{"formula": "vacant Ge site near the boundary between GeO2 and a Ge(001) substrate", "case": "z = 0.1 Å into a-GeO2 (z = 0 at interface 2), bonding neighbors: 1 Ge, 3 O", "xc": "r2SCAN", "remark": "one site in one model; one charge is only metastable; includes a wider rearrangement of the stack; the carrier is trapped on other atoms nearby; not converged with the cell's size; the same calculation in HSE06 missed its lab check", "+2/+1 trap level above the germanium valence band edge [eV]": -0.40, "+1/0 trap level above the germanium valence band edge [eV]": -0.87}